Computed values

DFT (PBEsol) run on BaSrCa2Sb2O (I4mm), -3.6% biaxial strain in the (001) plane finished: energy relative to the unstrained cell = 26.60 meV/atom, mean in-plane stress, positive in tension = -4.389 GPa
DFT (PBEsol) run on Cu2HgGeTe2SSe (Cm) finished: formation energy = -0.16 eV per atom
DFT (PBEsol) run on Ta2Cu3IrAl2 (P4mm), on the lattice of Ta2Ru3IrAl2 finished: calculated band gap = 0.00 eV
DFT (PBEsol) run on ordered Sc0.5Al0.5N (R-3m), +1% biaxial strain in the (0001) plane finished: energy relative to the unstrained cell = 3.221 meV/atom, mean in-plane stress, positive in tension = 5.448 GPa